WC gives SnPbSi2S6 [R3] (remark: doubtful: it includes the strain energy of another functional's geometry) a PbSiS3–SnSiS3 mixing energy (R3c endmembers as reference) of 1.043 meV atom⁻¹.